Q: What does rev-vdW-DF2 give for Rh(cyclo[CCHCHCHCH]) adsorbed on Rh(111)?
A: The q_ads (Bader) is -0.17 e, the ΔΦ_ads at an area of 1.01 nm² per adsorbate is -0.98 eV and the upper end of the adsorbate's harmonic vibrational spectrum is 3096 cm^-1.

Q: What does rev-vdW-DF2 give for Me-amd* + H2O2* → HMe-amd* + OOH* on the Ni(111) surface (HMe-amd: N,N'-dimethylacetamidine, Me-amd: N,N'-dimethylacetamidinate) (remark: a reactant or product has no intact minimum)?
A: The O-H bond length in the transition state (breaking bond) is 1.28 angstrom, the length of the forming N-H bond in the transition state is 1.22 angstrom, the absolute value of the transition-state imaginary frequency, frozen slab is 579 cm^-1, the net QTAIM charge on the adsorbate in the transition state is -0.49 e and the ΔZPE‡ (forward) is -0.09 eV.

Q: What does ωB97X-D3(BJ) give for gaseous RhCl2(OH)⁻ (doublet, anion of: dichloro(hydroxo)rhodium)?
A: The ZPE is 0.430 eV, the minimum harmonic frequency ω_min is 97 cm^-1 and the highest harmonic frequency is 3813 cm^-1.

Task: estimate the PBEsol result for a cluster of 3 Ru atoms on the bare (0001) surface of α-Al2O3 (lowest total energy among the structures sampled, no cluster-surface reaction) (remark: the same calculation in r2SCAN+rVV10 missed its lab check; the flat form isn't level).
Answer: per-atom dissociation energy of the supported cluster into isolated adatoms 2.06 eV, ΔE for detaching one adatom to infinite separation on the surface 2.91 eV, energy per atom relative to the bulk metal 3.51 eV and average energy per atom needed to remove all atoms of the cluster from the surface to vacuum as free atoms 4.26 eV

Q: What does r2SCAN give for substitutional gold on the nickel site in cubic NiAl (Pm-3m, No. 221)?
A: The Bader charge on Au is -2.49 e, the magnetic moment on the Au atom is 0.0 Bohr magnetons, the defect relaxation volume is 8.8 Å^3, the minimum Au-Al distance is 2.59 angstrom and the minimum Au-Ni distance is 2.87 angstrom.

Task: estimate the r2SCAN result for a Zn atom (bonded to 4 O; 2.78 Å from the defect) at interstitial H (charge -1; as H on metal; nearest metals Zn at 1.6 Å, Zn at 1.7 Å, Zn at 2.2 Å, Zn at 2.8 Å and Zn at 3.2 Å) in amorphous Ga-Zn oxide (Ga:Zn = 1:5) (remark: not checked against measurements; a learned potential made the glass; usually not the lowest form at this charge; includes a lasting rearrangement of the glass; without the cell's charged background, about 0.2 eV higher per unit of positive charge; with the core hole its sign may differ).
Answer: Zn 1s binding energy shift in the initial-state approximation, relative to the Zn mean in the pristine film -0.21 eV and defect-induced initial-state shift in the Zn 1s binding energy of the same atom -0.48 eV

Task: estimate the r2SCAN result for Y-substituted Al0.83Sc0.17N in the layered hexagonal phase, kept flat, with Y at 2.08% cation-site occupancy (cell and ions relaxed to zero stress, single Al39Sc8YN48 SQS cell) (remark: the same calculation in HSE06 missed its lab check).
Answer: computed E_gap (counting any defect levels) 2.58 eV

Q: What does HSE06 on r2SCAN geometries give for an In atom (neighbours O at 2.07, 2.07, 2.08 and 2.10 Å; nearest metal Zn at 3.09 Å; 2.3 Å from the defect) at an O vacancy holding one H (charge 0; as H on metal; the missing O was bonded to 3 In and 1 Ga; nearest metals In at 1.9 Å, Zn at 2.1 Å, In at 2.3 Å, Ga at 3.0 Å and Ga at 3.5 Å) in amorphous InGaZnO4 with a low mass density of 5.53 g cm⁻³ (remark: a learned potential made the glass; this form is never the stable one in HSE06)?
A: The local s spin magnetization inside the PAW sphere is 0.016 electrons, the l = 1 projected spin population in the atom's PAW augmentation sphere is 0.005 electrons and the d spin density integrated over the atom's PAW sphere is 0.002 electrons.

Task: estimate the rev-vdW-DF2 result for HCl adsorbed on Ru/Si-terminated CsCl-type RuSi(110) (remark: this method missed its lab check on binding energies).
Answer: harmonic-oscillator adsorption free energy at 10 Pa, 200 °C 0.73 eV, harmonic-oscillator adsorption free energy at 10 Pa, 300 °C 0.93 eV and harmonic-oscillator adsorption free energy at 10 Pa, 400 °C 1.12 eV

Task: estimate the PBEsol (partly with r2SCAN force constants) + T-matrix and Boltzmann transport result for arsenic in an interstitial position in beta-Si3N4 (P63/m, No. 176) (defect charge +2, spin moment 1 μB, n_def = 1×10²⁰ cm⁻³, scattering by free carriers excluded, direction-averaged) (remark: the same calculation in r2SCAN missed its lab check on dopants that give free carriers; the defect's scattering is probably a little low; leaves out scattering by the defect's spin or reorientation; this method makes the pure crystal's conductivity far too high; rough, as an atom is too loosely held to be harmonic).
Answer: 200 K lattice thermal conductivity 137 W/m·K, 400 K lattice thermal conductivity 75.6 W/m·K and 600 K lattice thermal conductivity 51.3 W/m·K

Q: What does PBE0-D3(BJ)//ωB97X-D3(BJ) give for dissociative electron attachment to gas-phase (NbF5)2 yielding NbF5⁻ and NbF5 (remark: not checked against measurements)?
A: The Eth (thermochemical, 0 K) is -1.01 eV.

Q: What does B2GP-PLYP-D3(BJ)//ωB97X-D3(BJ) give for the gas-phase dissociative electron attachment e⁻ + Zr(OH)3 → Zr(OH)2⁻ + OH (remark: not checked against measurements)?
A: The Eth (thermochemical, 0 K) is 5.16 eV.